Within ωB97X-D3(BJ), the gas-phase addition TS for CrO2Cl2 + NH3 → Cr(NH2O)(OH)Cl2 (triplet channel, reaction step 2 of 2) is found to have a magnitude of the imaginary vibrational frequency of 1179 cm⁻¹, a Σq_Hirshfeld (atoms of reactant 1) of -0.46 e and a total spin population on the atoms of the first reactant of 1.96.

Within HSE06 on r2SCAN geometries, an O atom (bonded to 3 Ga and 1 Zn; 3.01 Å from the defect) at interstitial H (charge +1; as a hydroxyl; nearest metals Ga at 2.4 Å, Zn at 2.7 Å, Ga at 2.8 Å, Zn at 2.8 Å and Ga at 3.4 Å) in a-Ga-Zn-O (cation ratio Ga:Zn = 1:1) (remark: such values missed their lab check; a learned potential made the glass) is found to have an oxygen-17 quadrupolar coupling C_Q of -3.82 MHz.

the CO⁺ + Cr(CO)4(N2) + 2e⁻ fragmentation channel of gas-phase Cr(CO)5(N2) under electron impact was studied in r2SCAN-D4//ωB97X-D3(BJ), where its thermodynamic threshold (T = 0 K) equals 15.66 eV.

Within LAK with a full core hole on r2SCAN geometries, an O atom (neighbours Ga at 1.84 Å (which has 4 O), In at 2.11 Å (6 O), In at 2.20 Å (5 O)) in low-density a-InGaZnO4 (ρ = 4.75 g/cm³) (quenched structure 7, no defects, broadening of 1 eV, energy axis shifted so the ZnO peak matches experiment) (remark: not checked against measurements; a learned potential made the glass) is found to have an absolute height of the 1st of 3 peaks in the oxygen K-edge absorption spectrum of 1.17 Mb, an O K-edge absorption cross section at the 2nd of 3 peaks of 0.59 Mb and an O K-edge absorption cross section at the 3rd of 3 peaks of 0.51 Mb.

An ordered monolayer of the thiol C12H26S (R-SH → RS* + H*, R = dodecyl, H* on a surface anion) on clean MgO(100) surface (coverage 3.79 molecules nm⁻², 1 per surface cell) was studied in optB88-vdW on rev-vdW-DF2 geometries (remark: this kind of calculation missed its lab check; such changes were mostly too negative; protons moved, so the layer isn't quite the equation's product), where its vacuum level shift ΔE_vac on coating, excluding band bending equals -1.02 eV.

Within PBE0-D3(BJ) on r2SCAN+rVV10 geometries, the reaction Si-N + HBr → Si-Br + H-N of one molecule with one Si-N bond in amorphous Si52N56H16 (a model of Si-rich SiN:H at 13 at.% H concentration) (attack on Si with 3 N and 1 Si neighbours at one 1.78 Å bond chosen for a low-lying transition state, the departing N joined to 3 Si at 103° and 113° to the bond) (remark: barely checked against measurements; the glass is a bond-switching model; probably about 0.2 eV too low, to judge by coupled cluster on molecules; next to no barrier is left with zero-point energy; the attacked bond doesn't fully break) is found to have an activation energy Ea from the lowest-energy pre-reaction state at the bond of 0.09 eV.

Within TASK on r2SCAN+rVV10 geometries, γ-InSe (R3m) with Cl on 2% of the Se sites (3.4×10²⁰ cm⁻³) (bulk layered crystal, periodic array of neutral dopants, site beside 3 In (in its layer's upper half, along z), at the undoped r2SCAN+rVV10 lattice, no spin-orbit coupling) (remark: the same calculation in HSE06 missed its lab check) is found to have a calculated doping-induced band gap change between the host-like band edges of -0.030 eV.

An ordered monolayer of the phosphonic acid C12H11O3P (R-PO(OH)2 → RPO3H* + ½ H2, R = biphenyl-4-yl) on clean Rh(111) (coverage 4.02 molecules nm⁻², 2 per surface cell) was studied in rev-vdW-DF2 (remark: this kind of calculation missed its lab check; such tilts were far too large), where its tail tilt ⟨θ⟩ from the surface normal equals 32 deg.

A surface W atom (bonded to O and 10 W, and to N of the adsorbate; 1.0 Å below the adsorbate-free surface's top heavy atom; one of 2 alike) beside the adsorbed product of the step Ti(NMe2)4 → Ti(NMe2)3* + NMe2* on p(2×1)-O/W(110) (0.5 ML, threefold hollow) (0.88 nm⁻² coverage) was studied in PBEsol ΔSCF on r2SCAN+rVV10 geometries (remark: its lab check passed, but had no case like this; the product may have lower forms), where its BE(W 4f7/2) relative to the Fermi edge with single-line experimental calibration equals 31.53 eV and its ΔEB(W 4f7/2) relative to the substrate line equals 0.14 eV.

Within LAK on r2SCAN geometries, a Ga atom (bonded to 5 O; 3.30 Å from the defect) at an O vacancy holding one H (charge -1; as H on metal; the missing O was bonded to 3 Ga; nearest metals Ga at 1.8 Å, Ga at 1.8 Å, Ga at 2.0 Å, Ga at 3.3 Å and Ga at 3.6 Å) in a-In-Ga-O (cation ratio In:Ga = 1:5) (remark: such values missed their lab check; a learned potential made the glass; metals trap two of the electrons, and in HSE06 such forms are almost never as stable as charge +1) is found to have a ⁷¹Ga quadrupole coupling constant (C_Q) of 7.7 MHz.

An O atom (bonded to 1 In and 2 Ga; to 1 In and 3 Ga without the defect; 3.11 Å from the defect) at an O vacancy (charge 0; the missing O was bonded to 1 In, 1 Ga and 1 Zn; nearest metals In at 1.8 Å, Ga at 2.0 Å, Zn at 2.2 Å, In at 3.3 Å and In at 3.5 Å) in amorphous In-Ga-Zn oxide (In:Ga:Zn = 2:3:1) was studied in LAK on r2SCAN geometries (remark: such values missed their lab check; a learned potential made the glass; includes a lasting rearrangement of the glass), where its oxygen-17 quadrupolar coupling C_Q equals 5.20 MHz.

Within HISS, an O vacancy near the interface of amorphous La2O3 on amorphous SiO2 (6.1 Å into the amorphous La2O3 from interface 1) (remark: one site in one model; a nearby site is lower; a lower state of another sort isn't counted; includes a wider rearrangement of the stack; a lower structure may be missing; the same calculation in HSE06 missed its lab check) is found to have a thermodynamic transition level ε(+2/+1) relative to the valence band maximum of amorphous La2O3 of 3.75 eV.

Within RPBE, B diffusion along the Σ5(210)[001] symmetric tilt GB in bcc Mo (remark: the same calculation in r2SCAN missed its lab check) is found to have an energy of substitutional B above the most favourable B configuration there of 0.00 eV.

The band of the Si-O stretch of O bonded to Hf and Si (mixed with the Hf-O stretch of O bonded to Hf and Si; one mode per cell) at the reacting site before the step O-H* + O-HfI3* → (O)2HfI2* + HI (earlier: HfI4 binds at O-H and loses I as HI) on amorphous SiO2 with 4.1 OH per nm² (1.5 nm² cell) was studied in rev-vdW-DF2 (remark: one small patch, and a learned potential made the glass), where its average length of the stretching bonds equals 1.605 angstrom.

Within optB88-vdW//rev-vdW-DF2, the reaction cyclo[CCCHCHCH]* → CCHCHCHC* on Al/Cu-terminated θ-CuAl2(101) (remark: not checked against measurements) is found to have a reaction energy with each species adsorbed separately of 0.71 eV.

Within r2SCAN molecular dynamics, the recoil ejection of O from the surface of rearranged amorphous Al2O3 with F (one trajectory with 12.66 eV imparted along the outward normal to O lying 1.41 Å below the uppermost atom and held to the surface by 3 O-Al bonds, 1.11 nm² surface cell at 0 K) (remark: a learned potential made the glass) is found to have a net potential-energy increase ΔEp after 58.94 fs of 11.19 eV.